DFT results

amorphous InGaZnO4 cooled from the melt at 3 K/ps, 96 O atoms, defect-free quenched configuration #5 by HSE06 on r2SCAN geometries (remark: such values missed their lab check; a learned potential made the glass) -> mean absolute ¹⁷O quadrupolar coupling constant C_Q over all sites 3.92 MHz, mean oxygen-17 quadrupolar coupling magnitude C_Q for the 50 atoms with 3 metal nearest neighbours 4.75 MHz, mean oxygen-17 quadrupolar coupling magnitude C_Q for the 45 atoms with 4 metal nearest neighbours 3.03 MHz
amorphous multicomponent oxide with In, Ga and Zn cations in a mole ratio of 2:1:1, 99 O atoms, defect-free quenched configuration #1 by DFT-r2SCAN (remark: such values missed their lab check; a learned potential made the glass) -> mean absolute ¹⁷O quadrupolar coupling constant C_Q over all sites 3.57 MHz, mean oxygen-17 quadrupolar coupling magnitude C_Q for the 51 atoms with 3 metal nearest neighbours 4.46 MHz, mean oxygen-17 quadrupolar coupling magnitude C_Q for the 48 atoms with 4 metal nearest neighbours 2.62 MHz
amorphous multicomponent oxide with In, Ga and Zn cations in a mole ratio of 2:2:1, pristine by DFT-r2SCAN (remark: such values missed their lab check; a learned potential made the glass) -> mean absolute ¹⁷O quadrupolar coupling constant C_Q averaged over 8 quenched samples 3.97 MHz, site-averaged absolute NQCC (C_Q) of O-17, minimum among 8 quenched structures 3.70 MHz, ¹⁷O ⟨abs(C_Q)⟩ (max over 8 quenched cells) 4.12 MHz, scatter (1σ) of the mean size of the quadrupole coupling C_Q of ¹⁷O (over 8 quenched samples) 0.15 MHz, mean size of the quadrupole coupling C_Q of ⁶⁷Zn (mean over 8 quenched samples) 20.3 MHz, mean size of the quadrupole coupling C_Q of ⁶⁷Zn (lowest of 8 quenched samples) 17.0 MHz
amorphous ternary oxide containing indium and gallium in a mole ratio of 1 to 1, 108 O atoms, defect-free quenched configuration #3 by HSE06 on r2SCAN geometries (remark: such values missed their lab check; a learned potential made the glass) -> mean absolute ¹⁷O quadrupolar coupling constant C_Q over all sites 4.36 MHz, mean oxygen-17 quadrupolar coupling magnitude C_Q for the 73 atoms with 3 metal nearest neighbours 5.23 MHz, mean oxygen-17 quadrupolar coupling magnitude C_Q for the 34 atoms with 4 metal nearest neighbours 2.58 MHz